Simulation summary

copper at the [1-10] tilt Σ3 (111) symmetric coincidence-site-lattice grain boundary in BCC Mo (most favorable interstitial site, 1 solute per 0.69 nm² of boundary) was studied in r²SCAN (remark: this method missed its lab check), where its impurity segregation energy with respect to the substitutional position in bulk Mo (negative = attractive) equals -0.74 eV.

the reaction BC* → B* + C* on Si-terminated C54-TiSi2(111) was studied in harmonic transition-state theory on optB88-vdW//rev-vdW-DF2 (remark: the same calculation in rev-vdW-DF2 missed its lab check on barriers; the saddle has no imaginary mode on a rigid slab; the surface itself rearranges), where its log10 of the forward rate coefficient in s⁻¹ at 200 °C equals -4.3, its log10 of the forward rate coefficient in s⁻¹ at 300 °C equals -1.3 and its log10 of the forward rate coefficient in s⁻¹ at 400 °C equals 0.9.

Within B2GP-PLYP-D3(BJ)//ωB97X-D3(BJ), the gas-phase dissociative electron attachment e⁻ + AsH2(NEtMe) → AsH(NEtMe)⁻ + H (remark: not checked against measurements) is found to have a thermochemical threshold E_th(0 K) of 1.87 eV.

Va_Ti⁰ in Ti₂N (space group P4₂/mnm) was studied in r²SCAN (remark: not checked against measurements), where its defect formation energy with the Ti chemical potential set to bulk Ti equals 3.86 eV.

Fluorine interstitial at the 90° Shockley partial in Si (space group Fd-3m) (Burgers vector 1/6⟨112⟩, line along ⟨110⟩, glide plane (111), core structure: glide set, with the double-period reconstruction, one defect per 15.4 Å of line) was studied in HSE06 on r2SCAN geometries (remark: not checked against measurements), where its thermodynamically stable defect charge state at the core, midgap Fermi level equals 1 e, its most stable charge state in the bulk with the Fermi level at mid-gap equals 1 e, its (+1/-1) transition level above the bulk valence band maximum for the defect at the dislocation core equals 0.73 eV and its Fermi level above the bulk VBM at which the defect in the bulk changes between charge states +1 and -1 equals 0.83 eV.

FC6H4NH2 adsorbed on amorphous HfO2 with 6.7 OH per nm² (1.19 nm² cell) was studied in HSE06-D3(BJ)//r2SCAN+rVV10 (remark: not checked against measurements; one patch of a glass that a learned potential made), where its molecular ΔE_ads (negative for binding) equals -1.54 eV.

C solute at the fcc Rh Σ7 (321)[-111] STGB (interstitial solute, areal density 1.23 nm⁻²) was studied in LAK + Landauer transport (remark: the same calculation in r2SCAN missed its lab check on pure metals' clean boundaries; may not be converged), where its RA_doped − RA_clean equals -0.010 fΩ m², its specific resistance equals 0.484 fΩ m², its ⟨R⟩, average electron reflection probability equals 53.0 % and its Landauer conductance divided by cross-sectional area equals 1.094 ×10¹⁵ S/m².

Within HSE06, V_O with added Cl near the a-HfO₂/a-In₂O₃ interface (d_int = 2.0 Å (in a-HfO₂, from interface #1)) (remark: one site in one model) is found to have a net spin moment, q = +1 of 0.00 μB, a length of the shortest bond formed by the Cl atom, with Hf, charge state +1 of 2.517 Å and a q_IAO(Cl), charge state +1 of -0.14 e.

Within ωB97M-V/SMD//B3LYP-D4, the splitting of Zn(OH)(H₂O)₂-OGa(OH)₂(H₂O) at the Zn-O linkage by aqueous HCl etchant (cluster model for IGZO, ITO and other In, Ga, Zn or Sn oxides) (route starting with metal binding of the new group, in 1 M pre-associated etchant with 3 extra explicit solvent waters) (remark: this method missed its lab check; the metal has fewer neighbors than in many solids, so may react far more easily than its film; the metal may hold too few waters; ωB97M-V's barriers on metals are below measured ones; forms with a further bridge, which can be much lower, were left out) is found to have an activation free energy at 25 °C (largest rise from the reactants or any earlier minimum) of 18.7 kJ/mol and a log₁₀(k_TST/s⁻¹) per bond (25 °C, [preassociated etchant] = 1 M) of 9.5.

ruthenium atom in place of scandium at the Σ5 [001](310) symmetric tilt grain boundary in L12 Al₃Sc (area per solute atom of 1.06 nm²) was studied in PBEsol (remark: not checked against measurements), where its Rice-Wang ΔW_sep per solute, no solute migration to a better surface site after cleavage (< 0 embrittling) equals 1.61 eV.

Within HSE06-D3(BJ)//r2SCAN+rVV10, the reaction Al* + NbCl5(g) → [1 Nb in Al's place, with 2 Cl adsorbed]* + AlCl3(g) at a top Al atom (originally bonded to 3 O) on pristine amorphous Al₂O₃ surface (1.11 nm² surface cell) (remark: not checked against measurements; one patch of a glass that a learned potential made) is found to have a reaction energy for the conversion step of -1.96 eV.

Within r²SCAN, Cᵢ in rutile TiO₂ (space group P4₂/mnm) (remark: this charge state isn't settled) is found to have a d_NN(C–O) at q = +4 of 1.29 Å, a d_NN(C–O) at q = +3 of 1.29 Å and a d_NN(C–O) at q = 0 of 1.38 Å.

[Sn(NH₂OH)(H₂O)₄]²⁺(aq) (square pyramidal, singlet, ligand bound by 1 O on N, protonated at amine N; ligand, in any protonation state: hydroxylamine) was studied in B3LYP-D4/C-PCM with 12 explicit outer waters, where its mean bond length from Sn to the ligand's O on N equals 2.249 Å, its average Sn–OH₂ bond length equals 2.539 Å, its number of solute–outer water hydrogen bonds with the solute as donor equals 8 and its no. of H-bonds accepted from outer H₂O equals 3.

Rhᵢ in alpha-GaN (N↑ − N↓ equivalent to 0 μB at q = +3 and 1 μB at q = +2) was studied in DD-r2SCAN (remark: from an extrapolated curve; such barriers missed their lab check, and real ones can be far lower), where its E_b,n (classical, CC diagram, q = +3 before capture) equals 1.35 eV.

A Cl atom (in Cl4Mo; bonded to Mo, and to Co of the surface; one of 2 alike) of reacted MoCl5 (split into Cl4Mo (on Co) and Cl (on Co)) on clean Co(0001) surface (areal coverage of 1.19 per square nanometer) was studied in PBEsol ΔSCF on r2SCAN+rVV10 geometries (remark: its lab check passed, but had no case like this; other products may be lower), where its Cl 2p3/2 BE (vs. E_F, one-point calibration to experiment) equals 198.44 eV.

Within r²SCAN, B at the Σ5 (210)[001] symmetric tilt grain boundary in fcc Ir (one solute atom per 0.83 nm²) (remark: this method missed its lab check) is found to have an energy change on moving the solute from an interstitial site in bulk Ir to the most stable segregation site of -1.85 eV.